Simulation summary

We ran transition-state theory on HSE06-D3(BJ)//r²SCAN+rVV10 on the reaction SiMe3(NMe2) → SiMe3* + NMe2* (opening one of the surface's Si-N bonds; SiMe3(NMe2) = (dimethylamino)trimethylsilane) on amorphous Si$_3$N$_4$ bearing 4.3 fluorine atoms and 4.3 NH groups per square nanometer (1.16 nm² surface unit cell, gas-phase pressure of 10 Pa) (remark: r2SCAN+rVV10 missed its lab check on sticking probabilities; its edge-sharing tetrahedra may be unusually reactive; one patch of a glass that a learned potential made; the product can fall back, so it assumes a further step that takes 1 s; the saddle covers only part of the step; the slab has a lower form; with estimated vibrations) and found that its log10 of the net turnover frequency in s⁻¹ at 150 °C, neglecting competing reactions is -7.5, its log10 of the net turnover frequency in s⁻¹ at 250 °C, neglecting competing reactions is -9.2, its log10 of the net turnover frequency in s⁻¹ at 350 °C, neglecting competing reactions is -10.3 and its log10 of the net turnover frequency in s⁻¹ at 450 °C, neglecting competing reactions is -11.1.

We ran transition-state theory on HSE06-D3(BJ)//r²SCAN+rVV10 on the reaction O-H* + HfCp(NMe2)3 → O-Hf(C5H5)(NMe2)2* + HNMe2 (HfCp(NMe2)3 = (cyclopentadienyl)tris(dimethylamido)hafnium) at a full inhibitor layer of benzotriazole (bound by benzotriazole + OH* → C6H4N3* + H2O; 2.1 per nm²) on a-SiO$_2$ slab with 4.1 surface OH per nm² (1.45 nm² surface unit cell, gas-phase pressure of 10 Pa) (remark: not checked against measurements; from a constrained structure, not a true saddle; one patch of a glass that a learned potential made; the slab has a lower form; the top may be a constrained point on the way into the layer; with estimated vibrations) and found that its log10 of the net turnover frequency in s⁻¹ at 150 °C, neglecting competing reactions is 3.0, its log10 of the net turnover frequency in s⁻¹ at 250 °C, neglecting competing reactions is 1.8 and its log10 of the net turnover frequency in s⁻¹ at 350 °C, neglecting competing reactions is 1.0.

When the reaction aniline → NHPh* + H* (by N-H scission, on the surface's metal atoms) on Ru(0001) with a (2×2) overlayer of 0.25 ML O in hcp hollow sites (1.01 nm² surface unit cell, gas-phase pressure of 10 Pa) is calculated with transition-state theory on optB88-vdW//r²SCAN+rVV10 (remark: r2SCAN+rVV10 missed its lab check on sticking probabilities; assumes that the H is carried off; with estimated vibrations), the log10 of the net turnover frequency in s⁻¹ at 150 °C, neglecting competing reactions is -3.4, the log10 of the net turnover frequency in s⁻¹ at 250 °C, neglecting competing reactions is -0.3, the log10 of the net turnover frequency in s⁻¹ at 350 °C, neglecting competing reactions is 0.5 and the log10 of the net turnover frequency in s⁻¹ at 450 °C, neglecting competing reactions is 0.3.

We ran transition-state theory on rev-vdW-DF2//r²SCAN+rVV10 on the reaction Hf(OtBu)4 → C16H35HfO4* + H* (by C-H scission; Hf(OtBu)4 = tetrakis(tert-butoxo)hafnium) at a full inhibitor layer of 3-hexyne (bound by hexyne → C6H9* + ½ H2; 3.4 per nm²) on bare W(110) (1.48 nm² cell, gas at 10 Pa) (remark: not checked against measurements; assumes that the H is carried off; with estimated vibrations) and found that its log10 of the net turnover frequency in s⁻¹ at 150 °C, neglecting competing reactions is -31.1, its log10 of the net turnover frequency in s⁻¹ at 250 °C, neglecting competing reactions is -26.6 and its log10 of the net turnover frequency in s⁻¹ at 350 °C, neglecting competing reactions is -23.5.

When the reaction Mo(C6H6)2 → Mo(C6H6)* + C6H6 at a full inhibitor layer of (dimethylamino)trimethylsilane (bound by SiMe3(NMe2) + H* → SiC3H9* + C2H7N; 2.7 per nm²), less one molecule per cell, on amorphous Al2O3 with 7.2 OH per nm² (1.11 nm² cell, gas at 10 Pa) is calculated with transition-state theory on HSE06-D3(BJ)//r²SCAN+rVV10 (remark: not checked against measurements; a structure isn't fully relaxed; from a constrained structure, not a true saddle; one patch of a glass that a learned potential made; the slab has a lower form; the true top may be higher; with estimated vibrations), the log10 of the net turnover frequency in s⁻¹ at 150 °C, neglecting competing reactions is -12.0, the log10 of the net turnover frequency in s⁻¹ at 250 °C, neglecting competing reactions is -9.0 and the log10 of the net turnover frequency in s⁻¹ at 350 °C, neglecting competing reactions is -7.0.